Simulation summary

| Formula | Case | Theory | Remark | Result |
|---|---|---|---|---|
| amorphous InGaZnO_x (In/Ga/Zn molar ratio 1/3/6) | Zn atom (bonded to 4 O; 3.04 Å from the defect) at an O vacancy (charge +2; the missing O was bonded to 1 In and 3 Zn; nearest metals Zn at 2.2 Å, Zn at 2.2 Å, Zn at 2.3 Å, In at 2.4 Å and Zn at 3.0 Å) | LAK on r²SCAN geometries | such values missed their lab check; a learned potential made the glass; includes a lasting rearrangement of the glass; the sign means little, as η is near 1 | ⁶⁷Zn NQCC (C_Q) 20.2 MHz |
| amorphous InGaZnO_x (In/Ga/Zn molar ratio 2/1/2) | Zn atom (neighbours O at 1.90, 1.97 and 1.99 Å; H at 1.84 Å; nearest metal In at 2.97 Å; 1.84 Å from the defect) at an O vacancy holding two H (charge +2; as one H on metal and a hydroxyl; the missing O was bonded to 3 In and 1 Zn; nearest metals Zn at 1.9 Å, In at 2.1 Å, In at 2.2 Å, Ga at 3.7 Å and In at 3.8 Å) | LAK on r²SCAN geometries | such values missed their lab check; a learned potential made the glass | ⁶⁷Zn NQCC (C_Q) -23.4 MHz; EFG tensor asymmetry 0.86 |
| amorphous InGaZnO_x (In/Ga/Zn molar ratio 4/1/1) | Zn atom (bonded to 4 O; 3.78 Å from the defect) at an O vacancy holding two H (charge +2; as one H on metal and a hydroxyl; the missing O was bonded to 3 In; nearest metals In at 2.1 Å, In at 2.1 Å, In at 2.2 Å, In at 3.0 Å and In at 3.5 Å) | r2SCAN | such values missed their lab check; a learned potential made the glass; the structure isn't a minimum in HSE06 | ⁶⁷Zn NQCC (C_Q) 22.1 MHz; EFG tensor asymmetry 0.78 |
| amorphous oxide of In and Zn in the atomic ratio 1:2 | Zn atom (bonded to 4 O at 1.93 to 2.05 Å), defect-free, melt-quenched sample 4 | HSE06 on r²SCAN geometries | such values missed their lab check; a learned potential made the glass | ⁶⁷Zn NQCC (C_Q) -21.2 MHz |
| amorphous oxide of In and Zn in the atomic ratio 1:3 | Zn atom (bonded to 4 O; 2.44 Å from the defect) (the higher in coupling of 2 such) at an O vacancy holding two H (charge +2; as one H on metal and a hydroxyl; the missing O was bonded to 3 In and 1 Zn; nearest metals Zn at 1.7 Å, In at 2.0 Å, In at 2.6 Å, In at 3.0 Å and In at 3.6 Å) | LAK on r²SCAN geometries | such values missed their lab check; a learned potential made the glass | ⁶⁷Zn NQCC (C_Q) 25.5 MHz |
| amorphous oxide of Ga and Zn in the atomic ratio 2:1 | Zn atom (bonded to 3 O and 1 H; to 4 O without the defect; 1.65 Å from the defect) at an O vacancy holding two H (charge +2; as one H on metal and a hydroxyl; the missing O was bonded to 2 Ga and 1 Zn; nearest metals Zn at 1.7 Å, Ga at 1.8 Å, Ga at 3.1 Å, Ga at 3.3 Å and Ga at 3.3 Å) | r2SCAN | such values missed their lab check; a learned potential made the glass; includes a lasting rearrangement of the glass; the sign means little, as η is near 1 | ⁶⁷Zn NQCC (C_Q) 11.9 MHz; EFG tensor asymmetry 0.90 |
| amorphous In-Ga-Zn oxide (In:Ga:Zn = 1:1:4) | Zn atom (bonded to 4 O; 3.68 Å from the defect) (the lower in coupling of 2 such) at interstitial H (charge +1; as a hydroxyl; nearest metals Zn at 2.4 Å, Zn at 2.5 Å, Zn at 2.5 Å, Zn at 2.7 Å and In at 3.2 Å) | HSE06 on r²SCAN geometries | such values missed their lab check; a learned potential made the glass; the sign means little, as η is near 1 | ⁶⁷Zn NQCC (C_Q) -14.9 MHz |
| amorphous oxide of Ga and Zn in the atomic ratio 5:1 | Zn atom (bonded to 4 O at 1.96 to 2.07 Å), defect-free, melt-quenched sample 8 | HSE06 on r²SCAN geometries | such values missed their lab check; a learned potential made the glass; the sign means little, as η is near 1 | ⁶⁷Zn NQCC (C_Q) -18.1 MHz |
| amorphous InGaZnO_x (In/Ga/Zn molar ratio 3/2/1) | Zn atom (bonded to 5 O; 2.85 Å from the defect) at interstitial H (charge +1; as a hydroxyl; nearest metals In at 2.3 Å, In at 2.5 Å, In at 2.6 Å, Zn at 2.7 Å and In at 2.8 Å) | HSE06 on r²SCAN geometries | such values missed their lab check; a learned potential made the glass | ⁶⁷Zn NQCC (C_Q) -27.6 MHz |
| amorphous Ga-Zn oxide (Ga:Zn = 1:5) | Zn atom (bonded to 4 O at 1.91 to 2.12 Å), defect-free, quenched sample 4 | r2SCAN | such values missed their lab check; a learned potential made the glass | ⁶⁷Zn NQCC (C_Q) 23.2 MHz; EFG tensor asymmetry 0.77 |
| amorphous InGaZnO_x (In/Ga/Zn molar ratio 2/3/1) | Zn atom (bonded to 5 O; 3.09 Å from the defect) at an O vacancy holding one H (charge -1; as H on metal; the missing O was bonded to 1 In, 2 Ga and 1 Zn; nearest metals Zn at 1.6 Å, Ga at 2.0 Å, Ga at 2.1 Å, In at 2.5 Å and Ga at 2.9 Å) | r2SCAN | such values missed their lab check; a learned potential made the glass; it may ionize in a larger cell; metals trap two of the electrons, and in HSE06 such forms are almost never as stable as charge +1 | ⁶⁷Zn NQCC (C_Q) 22.4 MHz; EFG tensor asymmetry 0.36 |
| amorphous Ga-Zn oxide (Ga:Zn = 1:1) | Zn atom (bonded to 5 O at 1.92 to 2.36 Å), defect-free, quenched sample 4 | HSE06 on r²SCAN geometries | such values missed their lab check; a learned potential made the glass | ⁶⁷Zn NQCC (C_Q) 17.0 MHz |
| amorphous In-Ga-Zn oxide (In:Ga:Zn = 1:4:1) | Zn atom (bonded to 5 O; 2.91 Å from the defect) at an O vacancy holding one H (charge -1; as H on metal; the missing O was bonded to 2 Ga; nearest metals Ga at 1.9 Å, Ga at 2.3 Å, Zn at 2.6 Å, Ga at 2.9 Å and Zn at 3.0 Å) | r2SCAN | such values missed their lab check; a learned potential made the glass; metals trap two of the electrons, and in HSE06 such forms are almost never as stable as charge +1 | ⁶⁷Zn NQCC (C_Q) -12.8 MHz; EFG tensor asymmetry 0.67 |
| amorphous In-Zn oxide (In:Zn = 1:5) | Zn atom (bonded to 4 O at 1.93 to 1.99 Å), defect-free, quenched sample 3 | r2SCAN | such values missed their lab check; a learned potential made the glass | ⁶⁷Zn NQCC (C_Q) -13.5 MHz; EFG tensor asymmetry 0.14 |
| amorphous oxide of In and Zn in the atomic ratio 2:1 | Zn atom (bonded to 4 O at 1.94 to 2.04 Å), defect-free, melt-quenched sample 4 | HSE06 on r²SCAN geometries | such values missed their lab check; a learned potential made the glass | ⁶⁷Zn NQCC (C_Q) 23.1 MHz |
| amorphous oxide of Ga and Zn in the atomic ratio 1:2 | Zn atom (bonded to 4 O; 3.17 Å from the defect) at an O vacancy holding two H (charge 0; as two H on metals; the missing O was bonded to 2 Ga and 1 Zn; nearest metals Zn at 1.7 Å, Ga at 2.3 Å, Ga at 2.3 Å, Zn at 3.4 Å and Ga at 3.4 Å) | HSE06 on r²SCAN geometries | such values missed their lab check; a learned potential made the glass | ⁶⁷Zn NQCC (C_Q) -17.5 MHz |
| amorphous InGaZnO_x (In/Ga/Zn molar ratio 2/1/3) | Zn atom (neighbours O at 1.93, 2.03, 2.09 and 2.09 Å; H at 1.74 Å; nearest metal Zn at 3.04 Å; 1.74 Å from the defect) at interstitial H (charge -1; as H on metal; nearest metals Zn at 1.7 Å, In at 1.8 Å, Zn at 2.7 Å, Zn at 2.8 Å and Zn at 3.0 Å) | r2SCAN | such values missed their lab check; a learned potential made the glass; usually not the lowest form at this charge; includes a lasting rearrangement of the glass | ⁶⁷Zn NQCC (C_Q) -8.3 MHz; EFG tensor asymmetry 0.58 |
| amorphous InGaZnO_x (In/Ga/Zn molar ratio 3/1/1) | Zn atom (bonded to 4 O; 3.81 Å from the defect) at an O vacancy (charge 0; the missing O was bonded to 4 In; nearest metals In at 1.8 Å, In at 1.9 Å, In at 2.3 Å, In at 2.8 Å and Zn at 3.8 Å) | HSE06 on r²SCAN geometries | such values missed their lab check; a learned potential made the glass; the structure isn't a minimum in HSE06; includes a lasting rearrangement of the glass | ⁶⁷Zn NQCC (C_Q) 11.6 MHz |
| amorphous InGaZnO_x (In/Ga/Zn molar ratio 1/2/1) | Zn atom (with a share of the trapped electrons; neighbours O at 1.91, 2.16 and 2.23 Å; nearest metal Ga at 2.35 Å; 2.37 Å from the defect) at interstitial H (charge -1; as a hydroxyl; nearest metals Ga at 2.2 Å, Zn at 2.4 Å, Zn at 2.5 Å, Ga at 2.5 Å and Zn at 2.6 Å) | HSE06 on r²SCAN geometries | such values missed their lab check; a learned potential made the glass; metals trap two of the electrons, and in HSE06 such forms are almost never as stable as charge +1; includes a lasting rearrangement of the glass | ⁶⁷Zn NQCC (C_Q) -37.2 MHz; EFG tensor asymmetry 0.36 |
| a-InGaZnO4 (low density, 5.24 g/cc) | Zn atom (bonded to 5 O; 3.44 Å from the defect) at an O vacancy (charge +2; the missing O was bonded to 1 In and 2 Ga; nearest metals Ga at 2.0 Å, In at 2.6 Å, Zn at 2.8 Å, Ga at 2.8 Å and Ga at 3.2 Å) | HSE06 on r²SCAN geometries | such values missed their lab check; a learned potential made the glass; includes a lasting rearrangement of the glass | ⁶⁷Zn NQCC (C_Q) -14.2 MHz |
| amorphous In-Ga-Zn oxide (In:Ga:Zn = 1:3:2) | Zn atom (bonded to 4 O; 2.67 Å from the defect) at interstitial H (charge +1; as a hydroxyl; nearest metals Ga at 2.3 Å, Zn at 2.4 Å, Zn at 2.5 Å, Zn at 2.7 Å and Ga at 2.9 Å) | LAK on r²SCAN geometries | such values missed their lab check; a learned potential made the glass; includes a lasting rearrangement of the glass | ⁶⁷Zn NQCC (C_Q) 32.2 MHz |
| amorphous InGaZnO_x (In/Ga/Zn molar ratio 10/1/1) | Zn atom (bonded to 4 O; 2.91 Å from the defect) at interstitial H (charge -1; as a hydroxyl; nearest metals In at 2.7 Å, In at 2.8 Å, Zn at 2.9 Å, In at 3.2 Å and In at 3.3 Å) | r2SCAN | such values missed their lab check; a learned potential made the glass; it may ionize in a larger cell; metals trap two of the electrons, and in HSE06 such forms are almost never as stable as charge +1 | ⁶⁷Zn NQCC (C_Q) 17.3 MHz; EFG tensor asymmetry 0.86 |